crystal & symmetry & functional & remark & result \\
\hline
CaMgP$_{2}$Te$_{6}$ & R3, rhombohedral & MACE-MPA-0+D3(BJ) (machine-learned potential) & - & isotropic shear modulus μ (Hill approximation) 13.26 GPa; E$_{Hill}$ 33.66 GPa; elastic modulus C$_{11}$ 53.89 GPa; elastic modulus C$_{12}$ 18.94 GPa; elastic modulus C$_{13}$ 13.88 GPa; elastic modulus C$_{33}$ 29.08 GPa \\
ZrCrAlC & P-6m2, hexagonal & MACE-MPA-0 (machine-learned potential) & - & isotropic shear modulus μ (Hill approximation) 86.29 GPa; E$_{Hill}$ 218.3 GPa; elastic modulus C$_{11}$ 237.1 GPa; elastic modulus C$_{12}$ 78.57 GPa; elastic modulus C$_{13}$ 129.0 GPa; elastic modulus C$_{33}$ 265.5 GPa \\
RbYIn$_{2}$I$_{6}$ & R3, rhombohedral & PET-MAD-S 1.6 (machine-learned potential) & - & isotropic shear modulus μ (Hill approximation) 1.89 GPa; E$_{Hill}$ 5.32 GPa; elastic modulus C$_{11}$ 12.93 GPa; elastic modulus C$_{12}$ 11.51 GPa; elastic modulus C$_{13}$ 7.49 GPa; elastic modulus C$_{33}$ 11.10 GPa \\
HfZrPtAu & P4mm, tetragonal & PET-OMat-S (machine-learned potential) & - & isotropic shear modulus μ (Hill approximation) 60.08 GPa; E$_{Hill}$ 156.3 GPa; elastic modulus C$_{11}$ 185.5 GPa; elastic modulus C$_{12}$ 106.8 GPa; elastic modulus C$_{13}$ 100.4 GPa; elastic modulus C$_{33}$ 192.1 GPa \\
Ti$_{2}$V$_{6}$C$_{4}$AsP$_{3}$ & Cm, monoclinic & PET-OMat-S (machine-learned potential) & - & isotropic shear modulus μ (Hill approximation) 122.0 GPa; E$_{Hill}$ 303.6 GPa; largest normal-mode wavenumber at the simulation cell's Brillouin-zone center 645.8 cm^-1; ΔE$_{mix}$ vs. P3m1 TiV$_{3}$C$_{2}$P$_{2}$ and P3m1 TiV$_{3}$C$_{2}$As$_{2}$ 5.005 meV per atom; Hill-averaged Poisson ratio 0.244; polycrystalline P-wave velocity 8.113 km s⁻¹ \\
Co$_{3}$CuAl & P2/m, monoclinic & PET-OMat-S (machine-learned potential) & - & isotropic shear modulus μ (Hill approximation) 69.21 GPa; E$_{Hill}$ 180.8 GPa; largest normal-mode wavenumber at the simulation cell's Brillouin-zone center 488.9 cm^-1; ΔE$_{mix}$ vs. R-3m Cu$_{4}$Al and R-3m Co$_{4}$Al 56.27 meV per atom; Hill-averaged Poisson ratio 0.306; polycrystalline P-wave velocity 5.695 km s⁻¹ \\
K$_{2}$AgAuS$_{2}$ & Amm2, orthorhombic & MACE-MPA-0 (machine-learned potential) & doubtful: the result may have an error that comes from the set-up or the analysis & isotropic shear modulus μ (Hill approximation) 14.95 GPa; E$_{Hill}$ 19.93 GPa \\
LiBa$_{2}$Sr$_{2}$B$_{3}$N$_{6}$ & Fmmm, orthorhombic & PET-OMAD-S (machine-learned potential) & - & isotropic shear modulus μ (Hill approximation) 42.06 GPa; E$_{Hill}$ 105.0 GPa; largest normal-mode wavenumber at the simulation cell's Brillouin-zone center 1650 cm^-1; Hill-averaged Poisson ratio 0.249; polycrystalline P-wave velocity 5.357 km s⁻¹; isotropic aggregate V$_{S}$ 3.099 km s⁻¹ \\
RbHgF$_{2}$Br & P2$_{1}$/m, monoclinic & PET-MAD-S 1.6 (machine-learned potential) & - & isotropic shear modulus μ (Hill approximation) 6.52 GPa; E$_{Hill}$ 16.75 GPa; Hill-averaged Poisson ratio 0.285; polycrystalline P-wave velocity 2.032 km s⁻¹; isotropic aggregate V$_{S}$ 1.115 km s⁻¹; elastic Debye temperature θ$_{D}$ 125.6 K \\
Ba3Zr2PbO9 & P-3m1 & MACE-MPA-0 (machine-learned potential) & - & isotropic shear modulus μ (Hill approximation) 71.85 GPa; E$_{Hill}$ 182.5 GPa; elastic modulus C$_{11}$ 225.9 GPa; elastic modulus C$_{12}$ 83.28 GPa; elastic modulus C$_{13}$ 87.96 GPa; elastic modulus C$_{33}$ 221.3 GPa \\
VB & Pnma & SevenNet-0 (machine-learned potential) & - & isotropic shear modulus μ (Hill approximation) 110.0 GPa; E$_{Hill}$ 291.3 GPa; Hill-averaged Poisson ratio 0.324; polycrystalline P-wave velocity 8.684 km s⁻¹; isotropic aggregate V$_{S}$ 4.435 km s⁻¹; elastic Debye temperature θ$_{D}$ 706.9 K \\
Zn$_{2}$SiGeP$_{3}$Sb & P1, triclinic & LDA & - & isotropic shear modulus μ (Hill approximation) 49.32 GPa; E$_{Hill}$ 123.1 GPa; largest normal-mode wavenumber at the simulation cell's Brillouin-zone center 464.5 cm^-1; ΔE$_{mix}$ vs. C2 Zn$_{2}$Si$_{2}$P$_{3}$Sb and C2 Zn$_{2}$Ge$_{2}$P$_{3}$Sb -0.184 meV per atom; Hill-averaged Poisson ratio 0.248; polycrystalline P-wave velocity 5.713 km s⁻¹ \\